Computed values

BaCuAuP4 in Fdd2 | DFT (r2SCAN) | mean distance from Cu to its 2 nearest neighbours: 2.231 Å
Cu3Ag3O2 in P1 | DFT (r2SCAN) | mean distance from Cu to its 2 nearest neighbours: 2.031 Å